Computed values

ordered Mg0.5Cd0.5Te (P-4m2) by AFQMC on cohesion (with the RPA's size correction) → E_coh (AFQMC) 2.68 eV per atom, correlation share of E_coh 36.8 %
SiP (R3m) by AFQMC on cohesion (with the RPA's size correction) → E_coh (AFQMC) 4.31 eV per atom, correlation share of E_coh 45.7 %
BaSr2(AsO4)2 (R-3m) by AFQMC on cohesion (with the RPA's size correction) → E_coh (AFQMC) 5.13 eV per atom, correlation share of E_coh 41.2 %
CsAlO2 (Fd-3m) by AFQMC on cohesion (with the RPA's size correction) → E_coh (AFQMC) 5.30 eV per atom, correlation share of E_coh 33 %
Cs2TeSe4 (C2/m) by AFQMC on cohesion (with the RPA's size correction) → E_coh (AFQMC) 2.796 eV per atom, correlation share of E_coh 59 %
monoclinic In2Ge2O7 by AFQMC on cohesion (with the RPA's size correction) → E_coh (AFQMC) 4.83 eV per atom, correlation share of E_coh 41 %
ZnIn2SnO6 (R3) by AFQMC on cohesion (with the RPA's size correction) → E_coh (AFQMC) 4.47 eV per atom, correlation share of E_coh 44.7 %
Mg2NbN3 (C2/c) by AFQMC on cohesion (with the RPA's size correction) → E_coh (AFQMC) 5.34 eV per atom, correlation share of E_coh 46 %
LiBeSb (P63mc) by AFQMC on cohesion (with the RPA's size correction) → E_coh (AFQMC) 3.04 eV per atom, correlation share of E_coh 44 %
Li2CaGeO4 (I-42m) by AFQMC on cohesion (with the RPA's size correction) → E_coh (AFQMC) 5.01 eV per atom, correlation share of E_coh 34.8 %
Rb2Ba2O3 (C2/m) by AFQMC on cohesion (with the RPA's size correction) → E_coh (AFQMC) 3.95 eV per atom, correlation share of E_coh 46.2 %
thortveitite-type Ca2As2O7 (C2/m) by AFQMC on cohesion (with the RPA's size correction) → E_coh (AFQMC) 4.96 eV per atom, correlation share of E_coh 42 %
In2SnTe (I-42d) by AFQMC on cohesion (with the RPA's size correction) → E_coh (AFQMC) 2.94 eV per atom, correlation share of E_coh 47.9 %
Mg2BeN2 (I4/mmm) by AFQMC on cohesion (with the RPA's size correction) → E_coh (AFQMC) 4.20 eV per atom, correlation share of E_coh 39 %
MgGaAlS4 (I-4) by AFQMC on cohesion (with the RPA's size correction) → E_coh (AFQMC) 4.167 eV per atom, correlation share of E_coh 33 %
CsK2Au3Sb2 (R-3m) by AFQMC on cohesion (with the RPA's size correction) → E_coh (AFQMC) 2.837 eV per atom, correlation share of E_coh 57 %